Calculated properties

[CCSD(T)//ωB97X-D3(BJ)] the gas-phase ion-pair formation e⁻ + SbH2(SiMe3) → SbH(SiMe3)⁺ (rearranged) + H⁻ + e⁻ (remark: not checked against measurements): 0 K thermochemical limit for the reaction = 9.68 eV
[B2GP-PLYP-D3(BJ)//ωB97X-D3(BJ)] gas-phase dissociative electron attachment e⁻ + AlMe2(Me-amd) → AlMe2⁻ + Me-amd, Me-amd: N,N'-dimethylacetamidinato (remark: not checked against measurements): 0 K thermochemical limit for the reaction = 4.44 eV
[CCSD(T)//ωB97X-D3(BJ)] gas-phase dissociative ionization e⁻ + GeHMe → GeMe + H⁺ + 2 e⁻ (remark: not checked against measurements): 0 K thermochemical limit for the reaction = 16.52 eV
[ωB97M-V//ωB97X-D3(BJ)] gas-phase dissociative electron attachment e⁻ + HfCp2(OMe)2 → HfCp2(OMe) + OCH3⁻ (remark: not checked against measurements): 0 K thermochemical limit for the reaction = 2.85 eV
[B2GP-PLYP-D3(BJ)//ωB97X-D3(BJ)] gas-phase dissociative ionization e⁻ + InMe(OtBu) → In(OtBu) + CH3⁺ + 2 e⁻ (remark: not checked against measurements): 0 K thermochemical limit for the reaction = 10.33 eV
[r²SCAN-D4//ωB97X-D3(BJ)] gas-phase dissociative ionization e⁻ + Ge(OH)(acac) → Ge(acac)⁺ + OH + 2 e⁻, acac: acetylacetonato (remark: not checked against measurements): 0 K thermochemical limit for the reaction = 9.86 eV
[r²SCAN-D4//ωB97X-D3(BJ)] gas-phase dissociative ionization e⁻ + GaH2(OiPr) → GaH(OiPr) + H⁺ + 2 e⁻ (remark: not checked against measurements): 0 K thermochemical limit for the reaction = 16.84 eV
[r²SCAN-D4//ωB97X-D3(BJ)] gas-phase dissociative electron attachment e⁻ + IrCp(CO)(NH3) → Ir(CO)(NH3) + Cp⁻ (remark: not checked against measurements): 0 K thermochemical limit for the reaction = 1.16 eV